Calculated properties

[r²SCAN shifted to the HSE06 gap] monoclinic Na2PuS4Sc (P2/m): n (λ = 589 nm, E nearly ⊥ ab) = 2.24, n_b(589 nm) = 2.62, refractive index at 589 nm in a direction 3° from the a axis = 2.65
[r²SCAN+rVV10 shifted to the HSE06 gap] orthorhombic Cs2Te3 (Cmc21): refractive index for 589 nm light polarised parallel to the a-axis = 3.81, n_b(589 nm) = 2.25, refractive index for 589 nm light polarised parallel to the c-axis = 3.70
[r²SCAN shifted to the HSE06 gap] orthorhombic F7ThTl3 (Cmcm): refractive index for 589 nm light polarised parallel to the a-axis = 1.91, n_b(589 nm) = 1.92, refractive index for 589 nm light polarised parallel to the c-axis = 1.96
[r²SCAN shifted to the HSE06 gap] Fr3Pt2O4 (Cmcm): refractive index for 589 nm light polarised parallel to the a-axis = 2.19, n_b(589 nm) = 1.93, refractive index for 589 nm light polarised parallel to the c-axis = 0.02